{"compound": "amorphous SnO2 network", "system": "reaction Sn-O + NH3 → Sn-NH2 + H-O of one molecule with one Sn-O bond, at one 2.06 Å bond picked as typical, with the attacked Sn bonded to 5 O, and the leaving O to 3 Sn at angles of 119° and 131° to the bond, before the molecule comes", "method": "r²SCAN+rVV10", "remark": "a learned potential made the glass", "Bader charge of the attacked Sn [e]": 2.54, "Bader charge of the leaving O [e]": -1.30}